First-principles data

formula	symmetry	case	method	density of states within about 0.2 eV of the Fermi energy [states/eV per atom]	Fermi velocity averaged over the Fermi surface [10⁵ m/s]
Mo<sub>3</sub>Ru	P4/mmm	on the lattice of Ta3Ru	HSE06 hybrid DFT	0.981	3.756